Simulation summary

Q: What does HSE06-D3(BJ)//r2SCAN+rVV10 give for the etch step *OH + *OH → *O + H2O(g) (H2O forming from OH and a neighbouring OH; once the site has reacted with 2 HF) on amorphous-phase Al2O3 with a clean, unfunctionalized surface (at a site with one O that starts bonded to H at 0.97, Al at 1.86 and Al at 1.87 Å, whose 0.97 Å bond breaks, 1.11 nm² cell) (remark: not checked against measurements; a higher saddle may lie on the way; includes a rearrangement after desorption; one patch of a glass that a learned potential made; the initial surface may have a lower form)?
A: The largest forward energy span between any two states of the reaction profile, including desorption is 1.67 eV.

Task: estimate the HSE06-D3(BJ)//r2SCAN+rVV10 with a ωB97M-V cluster correction result for the reaction SiH2Cl* + H* → SiH2* + HCl(g) (elimination from an adsorbed fragment; the group's Cl leaves with the other site's H) at neighbouring atoms of two dimers in one row (Ge-SiH2Cl and Ge-H) on Ge(001)-(2×1):H surface, apart from the reacting sites (2.56 nm² surface cell) (remark: not checked against measurements; the path ends above the lowest product, and the step's own rise may be far lower; the path's product lies well above the lowest).
Answer: maximum uphill energy along the full pathway through desorption, from any state to any later one 3.14 eV